DFT results

Task: estimate the r2SCAN+rVV10 result for the L12 Pt3Sc(211) surface.
Answer: WF 4.60 eV

Task: estimate the r2SCAN+rVV10 result for the orthorhombic Bi2Ca3O(150) surface (#63).
Answer: WF 3.80 eV

Q: What does r²SCAN give for the (213) surface of WCr2 (I4/mmm) (no spin)?
A: The WF is 4.26 eV.

Q: What does r²SCAN give for the orthorhombic Al2BaMg10(010) surface (#69)?
A: The WF is 2.94 eV.

Task: estimate the r²SCAN result for the (11-22) surface of Nd5Ge3O (P63/mcm).
Answer: WF 2.92 eV

Task: estimate the r2SCAN+rVV10 result for the monoclinic Ag3BiSe4(42-1) surface (#12).
Answer: WF 4.99 eV

Q: What does r²SCAN give for the monoclinic Ge2Mg2Rh(001) surface (#12)?
A: The WF is 4.29 eV.

Q: What does r2SCAN+rVV10 give for the rock-salt scandium monoxide(100) surface?
A: The WF is 2.53 eV.

Q: What does r2SCAN+rVV10 give for the monoclinic La2O3Y(130) surface (#12)?
A: The WF is 2.82 eV.

Q: What does r²SCAN give for the rhombohedral Al6MnTa6(02-21) surface (#166)?
A: The WF is 4.19 eV.

Q: What does r²SCAN give for the (211) surface of Sc4Mg3Cu (Im-3m)?
A: The WF is 3.57 eV.

Task: estimate the r²SCAN result for the trigonal AuIn2Ni(02-21) surface (#164) (spin polarisation off).
Answer: WF 4.22 eV

Q: What does r²SCAN give for the monoclinic ordered Ta2.5Nb2.5Mo(30-1) surface (#12)?
A: The WF is 4.64 eV.

Task: estimate the GGA-PBEsol result for the tetragonal BTa4Zn(211) surface (#124).
Answer: WF 4.53 eV

Task: estimate the r²SCAN result for the (100) surface of KCr4O8 (I4/m).
Answer: WF 4.23 eV

Task: estimate the r2SCAN+rVV10 result for the cubic Bi5Se8(100) surface (#216).
Answer: WF 5.41 eV

Q: What does GGA-PBEsol give for the monoclinic N3Y2Zr2(101) surface (#12)?
A: The WF is 2.55 eV.

Q: What does r²SCAN give for the tetragonal CMg2Ni4(100) surface (#141) (spin polarisation off)?
A: The WF is 4.47 eV.

Q: What does r2SCAN+rVV10 give for the (0001) surface of Nd5GaBi3 (P63/mcm)?
A: The WF is 2.92 eV.

Q: What does r²SCAN give for the hexagonal N2SiY3(10-10) surface (#194)?
A: The WF is 2.50 eV.

Q: What does r²SCAN give for the A15 trimolybdenum silicide(211) surface?
A: The WF is 4.24 eV.

Task: estimate the r²SCAN result for the tetragonal NbSbSc(001) surface (#139).
Answer: WF 2.91 eV

Q: What does r²SCAN give for the CsCl-type CaPd(111) surface?
A: The WF is 3.10 eV.

Q: What does r²SCAN give for the tetragonal Al2ScSi(111) surface (#123)?
A: The WF is 4.20 eV.